Calculated properties

Ir₃HfB₄ [P3̄], neutral Hf-site vacancy, simulation box of 48 atoms by r2SCAN+SOC → average DOS within approximately ±0.4 eV of the Fermi level 0.179 states/eV per atom
IrZr₆Sb₂ [P31m], neutral Sb-site vacancy, simulation box of 27 atoms by PBEsol → average DOS within approximately ±0.4 eV of the Fermi level 0.946 states/eV per atom
Y3HfNi8 [R3m] by WC → average DOS within approximately ±0.4 eV of the Fermi level 0.701 states/eV per atom
RhMnP [P31m], Ru replacing Rh, 1 of 9 replaced by PBEsol → average DOS within approximately ±0.4 eV of the Fermi level 0.574 states/eV per atom, spin polarization around the Fermi energy -41.02 %, total magnetic moment per cell 28.32 μ_B, maximum local spin moment 3.192 μ_B
Al₂Mn [Fddd], Si replacing Al, with 6.25% silicon by HSE06 (remark: doubtful: the cells may differ in a second way, such as a distortion that only some of them made, so their differences needn't come from the stated change) → average DOS within approximately ±0.4 eV of the Fermi level 0.453 states/eV per atom, spin polarization around the Fermi energy -31.14 %, total magnetic moment per cell 28.55 μ_B, maximum local spin moment 3.989 μ_B
TaW3SSe7 [Cm], neutral Se vacancy (site 2 of 7), 24-atom cell by r²SCAN (remark: doubtful: the average over energy may be far from the value at the Fermi level itself, and can even change the other way) → average DOS within approximately ±0.4 eV of the Fermi level 0.120 states/eV per atom
LaNi6Cu6 [C2/m], Au substituting for Ni (12-fold site), 1 in 12 by PBEsol → average DOS within approximately ±0.4 eV of the Fermi level 0.775 states/eV per atom
MnNbAs [P6̄2m], neutral Mn-site vacancy, simulation box of 27 atoms by r2SCAN+rVV10 (remark: not the ground state) → average DOS within approximately ±0.4 eV of the Fermi level 0.639 states/eV per atom, spin polarization around the Fermi energy 4.21 %, total magnetic moment per cell 27.13 μ_B, maximum local spin moment 3.492 μ_B